Calculated properties

Ag3SnTe4 [I-42m] / r2SCAN+rVV10 / PDOS(EF) of silver 4d orbitals per eV per atom of Ag: 0.24 / PDOS(EF) of tin 5s orbitals per eV per atom of Sn: 0.011 / PDOS(EF) of tin 5p orbitals per eV per atom of Sn: 0.050 / PDOS(EF) of tellurium 5s orbitals per eV per atom of Te: 0.006 / PDOS(EF) of tellurium 5p orbitals per eV per atom of Te: 0.80